Computed values

According to PBEsol, F_i diffusion in quartz-type GeO2 (path: the lowest for long-range travel along one line, charge +1) (remark: a rival form or path lies close; not checked against measurements) has an activation volume for migration (positive when the barrier increases with pressure) of 3.0 Å^3, a slope of migration energy vs. tensile biaxial strain in the (001) plane of 4 meV/%, a minimum strain derivative of the migration barrier over orientations, uniaxial stress along [100] (tensile strain positive) of -10 meV/% and an upper limit over orientations of the slope of hopping barrier versus tensile strain, uniaxial loading along [100] of 25 meV/%.
At the PBEsol level, Be_i diffusion in fluorite CaF2 (path: the lowest for long-range travel, charge +2) (remark: a rival form or path lies close; not checked against measurements) shows an activation volume for migration (positive when the barrier increases with pressure) of 0.2 Å^3, a strain derivative of the migration barrier for biaxial strain in the (001) plane (tensile positive), minimum over orientations of -25 meV/%, a strain derivative of the migration barrier for biaxial strain in the (001) plane (tensile positive), maximum over orientations of 10 meV/%, a minimum strain derivative of the migration barrier over orientations, uniaxial stress along [110] (tensile strain positive) of -32 meV/% and an upper limit over orientations of the slope of hopping barrier versus tensile strain, uniaxial loading along [110] of 37 meV/%.
At the PBEsol level, Zn_i diffusion in wurtzite BeO (space group P6_3mc, No. 186) (path: the lowest for long-range travel within one plane, charge 0) (remark: a rival form or path lies close; not checked against measurements) shows an activation volume for migration (positive when the barrier increases with pressure) of 1.9 Å^3, a slope of migration energy vs. tensile biaxial strain in the (001) plane of 38 meV/%, a minimum strain derivative of the migration barrier over orientations, uniaxial stress along [100] (tensile strain positive) of -11 meV/% and an upper limit over orientations of the slope of hopping barrier versus tensile strain, uniaxial loading along [100] of 34 meV/%.
According to PBEsol, In_i diffusion in zinc-blende AlAs (path: the lowest for long-range travel, charge +3) (remark: a rival form or path lies close; not checked against measurements) has an activation volume for migration (positive when the barrier increases with pressure) of -1.8 Å^3, a strain derivative of the migration barrier for biaxial strain in the (001) plane (tensile positive), minimum over orientations of 8 meV/%, a strain derivative of the migration barrier for biaxial strain in the (001) plane (tensile positive), maximum over orientations of 8 meV/%, a minimum strain derivative of the migration barrier over orientations, uniaxial stress along [110] (tensile strain positive) of -26 meV/% and an upper limit over orientations of the slope of hopping barrier versus tensile strain, uniaxial loading along [110] of 34 meV/%.
According to r²SCAN, Br_i diffusion in rhombohedral LaAlO3 (space group R-3c, No. 167) (path: the lowest for long-range travel, charge +1) (remark: rough, as the host's stress is far from linear; a rival form or path lies close; an unconfirmed saddle; depends on the cell's size; not checked against measurements) has an activation volume for migration (positive when the barrier increases with pressure) of -0.2 Å^3, a slope of migration energy vs. tensile biaxial strain in the (001) plane of 164 meV/%, a minimum strain derivative of the migration barrier over orientations, uniaxial stress along [100] (tensile strain positive) of -27 meV/% and an upper limit over orientations of the slope of hopping barrier versus tensile strain, uniaxial loading along [100] of 85 meV/%.
At the r²SCAN level, Br_i diffusion in ZB GaAs (path: the lowest for long-range travel, charge +1) (remark: this method missed its lab check) shows an activation volume for migration (positive when the barrier increases with pressure) of 4.8 Å^3, a strain derivative of the migration barrier for biaxial strain in the (001) plane (tensile positive), minimum over orientations of -73 meV/%, a strain derivative of the migration barrier for biaxial strain in the (001) plane (tensile positive), maximum over orientations of 71 meV/%, a minimum strain derivative of the migration barrier over orientations, uniaxial stress along [110] (tensile strain positive) of -37 meV/% and an upper limit over orientations of the slope of hopping barrier versus tensile strain, uniaxial loading along [110] of 37 meV/%.
According to HSE06, vacancy-assisted diffusion of substitutional iron on indium sites in cubic InP (space group F-43m, No. 216) (path: the lowest for long-range travel, charge -3) (remark: a rival form or path lies close; the same calculation in r2SCAN missed its lab check) has an activation volume for migration (positive when the barrier increases with pressure) of -3.2 Å^3, a strain derivative of the migration barrier for biaxial strain in the (001) plane (tensile positive), minimum over orientations of -38 meV/%, a strain derivative of the migration barrier for biaxial strain in the (001) plane (tensile positive), maximum over orientations of 98 meV/%, a minimum strain derivative of the migration barrier over orientations, uniaxial stress along [110] (tensile strain positive) of -27 meV/% and an upper limit over orientations of the slope of hopping barrier versus tensile strain, uniaxial loading along [110] of 61 meV/%.
At the HSE06 level, Cd migration by the vacancy mechanism in zinc-blende ZnS (space group F-43m) (path: the lowest for long-range travel, on Zn's site, paired with a vacancy of Zn, charge -2) (remark: a rival form or path lies close; not checked against measurements) shows an activation volume for migration (positive when the barrier increases with pressure) of -2.7 Å^3, a strain derivative of the migration barrier for biaxial strain in the (001) plane (tensile positive), minimum over orientations of -29 meV/%, a strain derivative of the migration barrier for biaxial strain in the (001) plane (tensile positive), maximum over orientations of 89 meV/%, a minimum strain derivative of the migration barrier over orientations, uniaxial stress along [110] (tensile strain positive) of -16 meV/% and an upper limit over orientations of the slope of hopping barrier versus tensile strain, uniaxial loading along [110] of 64 meV/%.